Computed values

## Ca2LaTaO6 (R-3), at 5 GPa
r2SCAN results
computed minimum direct energy gap: 4.550 eV

## ZnSiN2 (R3m, #160), in the unit cell of ZnGeN2
HLE16 results
computed minimum direct energy gap: 0.836 eV

## ordered Si0.5Ge0.5 (P6_3mc, #186)
PBEsol results
computed minimum direct energy gap: 0.606 eV

## ordered AlP0.75As0.25 (Pmm2, #25)
sX-LDA results
computed minimum direct energy gap: 1.763 eV